First-principles data

According to HSE06 on r2SCAN geometries (VASP), Ca_In at the ISF on the (111) plane in InP [F-43m] (in the q = -1 charge state) (remark: not checked against measurements; uncertain by about 0.005 eV from the potential step across the fault) has a dopant segregation energy at the site closest to the fault plane, taken from the side of the polar fault with the lower dopant energy, negative values meaning segregation is favored of -0.059 eV.